DFT results

## AuAlS2 (space group P63/mmc), (10-10) surface
r²SCAN+rVV10 results
E<sub>surf</sub>: 0.58 J m⁻²

## Ti<sub>2</sub>NbO<sub>6</sub> (space group #136)
r2SCAN meta-GGA results
cell volume per atom: 10.9 Å^3/atom

## MnGa4 (space group Im-3m)
r2SCAN meta-GGA results
ΔH<sub>f</sub>: -0.14 eV atom⁻¹

## Sc<sub>2</sub>CH<sub>2</sub> (space group #164)
r2SCAN meta-GGA results
contribution of {0001} to the surface area of the equilibrium crystal shape (ECS): 43.2 %

## YInSe<sub>3</sub> (space group #160)
r²SCAN+rVV10 results
exfoliation energy: 24.4 meV Å⁻²

## Ti<sub>3</sub>Ir<sub>3</sub>Al<sub>2</sub> (space group #160)
r2SCAN meta-GGA results
incompressibility: 208 GPa

## ordered Ge<sub>0.25</sub>Si<sub>0.75</sub>O<sub>2</sub> (space group #154)
HSE06 hybrid DFT results
electronic part of the relative permittivity (ε<sub>el</sub>): 2.40
minimum optical phonon frequency at q = 0: 61 1/cm
highest phonon frequency at Γ with the non-analytical term correction: 1215 1/cm

## MgBe<sub>15</sub>Se<sub>8</sub>S<sub>8</sub> (space group #42)
r²SCANh results
cell volume per atom: 16.2 Å^3/atom

## Ni<sub>3</sub>GaSn<sub>2</sub> (10-11) (space group #191), spin-restricted
r2SCAN meta-GGA results
E<sub>surf</sub>: 1.08 J m⁻²

## Ba3Al2O6 (space group I4/mmm)
r²SCAN+rVV10 results
magnetic moment per atom: 0.00 μ_B/atom

## LiSr2Ga7 (space group C222), (011) surface
RPBE results
remark: relaxed again to a volume 8% larger than its try's
H adsorption energy (RPBE): -0.29 eV

## ordered Mg<sub>0.8</sub>Hg<sub>0.2</sub>S (space group #82)
HSE06 hybrid DFT results
ΔH<sub>f</sub>: -1.30 eV atom⁻¹

## CaLaFeSnO6 (space group Pc)
HSE06 (on a learned potential's structures, which DFT didn't relax again where its forces were small, with any size correction from that potential's own relaxations, and in HSE06's lattice) results
remark: here with no correction for the supercell's size
activation energy for oxygen migration by the vacancy mechanism along the most favourable path, calculated with HSE06: 0.73 eV

## wurtzite ZnO (space group P63mc)
r2SCAN meta-GGA results
calculated E<sub>g</sub>^dir: 1.23 eV
lab value: band gap 3.37 eV (wurtzite, bulk)

## Fe<sub>13</sub>Ge<sub>2</sub> (space group #2)
r2SCAN meta-GGA results
equilibrium crystal shape (ECS) elongation: 1.03
flatness of the crystal's equilibrium form: 1.06
area fraction of the dominant facet family in the Wulff shape: 14 %
surface energy weighted by Wulff facet area fractions: 2.18 J m⁻²
5 nm particle formation energy: 0.159 eV atom⁻¹
sphericity Ψ of the equilibrium particle shape: 0.96

## CdAl<sub>2</sub>GeN<sub>4</sub> (space group #31)
r2SCAN meta-GGA results
volumetric mass density: 5.23 g cm⁻³
energy relative to competing phases: 24 meV atom⁻¹
cohesive energy: 4.75 eV atom⁻¹

## Ag<sub>4</sub>HgSi<sub>2</sub>S<sub>7</sub> (space group #9)
r2SCAN meta-GGA results
lowest antisite pair formation energy: -0.01 eV

## Zr<sub>2</sub>ZnIn<sub>3</sub> (space group #65)
r2SCAN meta-GGA results
cell volume per atom: 20.8 Å^3/atom

## Sr<sub>2</sub>Te (0001) (space group #166)
r²SCAN+rVV10 results
E<sub>surf</sub>: 0.54 J m⁻²

## Mg3Fe4V6O24 (space group P-1)
HSE06 hybrid DFT results
calculated E<sub>g</sub>^dir: 3.73 eV

## MnNb<sub>31</sub>N<sub>32</sub> (100) (space group #221), spin-restricted
r2SCAN meta-GGA results
remark: perhaps lowered by a distortion
E<sub>surf</sub>: 1.18 J m⁻²

## Y<sub>5</sub>CuPb<sub>3</sub> (10-12) (space group #193)
r²SCAN+rVV10 results
WF: 3.53 eV

## Ag<sub>3</sub>Hf<sub>2</sub>F<sub>14</sub> (space group #2)
HSE06 hybrid DFT results
calculated E<sub>g</sub>: 2.87 eV

## In<sub>2</sub>Ge<sub>2</sub>Te (space group #166)
r²SCAN+rVV10 results
incompressibility: 43 GPa

## Ca<sub>5</sub>MgO<sub>6</sub> (space group #12)
HSE06 hybrid DFT results
calculated E<sub>g</sub>^dir: 6.02 eV

## Gd<sub>8</sub>Lu<sub>7</sub>YO<sub>24</sub> (space group #2)
r2SCAN meta-GGA results
remark: the magnetic order is undecided
magnetic moment per atom: 0.00 μ_B/atom

## Ca<sub>2</sub>TiO<sub>4</sub> (space group #139)
HSE06 hybrid DFT results
calculated E<sub>g</sub>^dir: 3.82 eV
volumetric mass density: 3.70 g cm⁻³
energy relative to competing phases: 68 meV atom⁻¹

## ordered Hf<sub>0.8</sub>Ti<sub>0.2</sub>C (001) (space group #87)
r2SCAN meta-GGA results
E<sub>surf</sub>: 1.82 J m⁻²

## V<sub>3</sub>GeC (space group #63)
r2SCAN meta-GGA results
incompressibility: 212 GPa

## V<sub>6</sub>O<sub>13</sub> (space group #12), neutral v<sub>V</sub>
r²SCAN+U results
change in net magnetic moment per vacancy: -5 Bohr magnetons

## CrB-type NdGa
r²SCAN+rVV10 results
volumetric mass density: 6.83 g cm⁻³
energy relative to competing phases: -20 meV atom⁻¹
N(E<sub>F</sub>): 0.79 per eV per atom

## β-tin Ge (space group I41/amd)
r²SCAN+rVV10 results
volumetric mass density: 6.54 g cm⁻³
cohesive energy: 3.74 eV atom⁻¹
N(E<sub>F</sub>): 0.35 per eV per atom
lab value: Ge (diamond, Fd-3m): density 5.35 g/cm³ (293 K), cohesive energy 3.85 eV per atom (0 K)